Calculated properties

[PBEsol with a finer k-mesh on r2SCAN+rVV10 geometries] wurtzite-phase Al0.67Sc0.33N(0001) layer between two aluminum (111) contacts held at the same potential, 8 cation planes thick, ordered alloy with zigzag chains of the rarer cation, fcc Al strained to fit the film, abrupt single-domain model, with 1/3 F added for each outermost cation at its top interface, polarized away from the top interface (remark: not checked against measurements; an electrode reconstructed; an electrode reconstructed in the reference capacitor; includes any change in the interface's reconstruction): energy change from the stoichiometric interface (relative to F2 at 0 K, uncorrected) = -3.49 eV per F added